Computed values

| Crystal | Symmetry | Case | Functional | ΔEf [eV per atom] | observed |
|---|---|---|---|---|---|
| Li2CdSiSe4 | P-421m | - | DFT-r2SCAN | -0.94 | - |
| TiWO5 | P4/n | - | r²SCAN+U | -2.58 | - |
| KLi4Ti4Ga6 | P4/mmm | no spin | r²SCAN+rVV10 | -0.37 | - |
| Ta2BSe2 | R-3m | - | r²SCAN+rVV10 | -0.78 | - |
| Ag3In4O8 | R-3m | - | HSEsol | -1.04 | - |
| NaHf2Ta4Bi2 | Pmmm | - | DFT-r2SCAN | 0.00 | - |
| CsLa2CuTeSe3 | Cmcm | - | r²SCAN+rVV10 | -1.75 | - |
| Tl2Si2O7 | C2/m | - | DFT-r2SCAN | -1.99 | - |
| PtGeSe4 | P2/m | - | r²SCAN+D4 | -0.37 | - |
| KNaBa4C12H7 | P3m1 | - | DFT-r2SCAN | -0.29 | - |
| Na2FeO4 | Fd-3m | - | r²SCAN+U | -1.26 | Na2FeO4 (phase not stated): formation enthalpy = -1.55 eV/atom |
| Mn5Al8 | I4/m | - | DFT-r2SCAN | -0.24 | Mn5Al8 (R3m): formation enthalpy = -40.8 kcal/mol (298 K) |